According to r2SCAN, ZnAu<sub>2</sub>Sr [R-3m, #166] (remark: doubtful: two programs disagree under PBEsol) has a lattice constant c of 15.84 Å.
According to HSE06, Ca<sub>2</sub>N<sub>2</sub>H [C2/c, #15] has a bulk modulus B of 54 GPa.